Crystal	Case	Functional	Remark	Result
4H-SiC (P63mc) with Mn on 6.25% of the Si sites (3.0×10²¹ cm⁻³)	periodic array of neutral dopants, site beside 4 C (quasi-cubic), at the undoped r2SCAN lattice, site symmetry 3m, no spin-orbit coupling	LAK on r²SCAN geometries	not checked against measurements; another form is close in energy, and other methods may prefer it	calculated mean energy of the lowest majority-spin impurity band in the gap above the valence band edge 1.14 eV; calculated low-energy edge of the first majority-channel impurity band in the forbidden gap, referenced to the valence band edge 0.64 eV; calculated lowest spin-majority gap impurity band, upper edge above the VBM 1.72 eV; occupancy of the lowest majority-spin impurity band in the band gap 94 %; Mn contribution to the lowest impurity band within the band gap, majority-spin channel 58 %; projection onto Mn's neighbours of the lowest-lying spin-majority in-gap impurity band 23 %
4H polytype of SiC (P6₃mc) with vanadium substituted for 2.78% of its silicon atoms (1.3×10²¹ dopants per cm³)	periodic supercell, dopant charge state q = 0, k site next to 4 C, undoped r2SCAN cell parameters, site point group C_s, SOC not included	LAK on r²SCAN geometries	not checked against measurements; another form is close in energy, and other methods may prefer it	calculated mean energy of the lowest majority-spin impurity band in the gap above the valence band edge 1.15 eV; calculated low-energy edge of the first majority-channel impurity band in the forbidden gap, referenced to the valence band edge 1.07 eV; calculated lowest spin-majority gap impurity band, upper edge above the VBM 1.26 eV; occupancy of the lowest majority-spin impurity band in the band gap 100 %; V contribution to the lowest impurity band within the band gap, majority-spin channel 82 %; projection onto V's neighbours of the lowest-lying spin-majority in-gap impurity band 5 %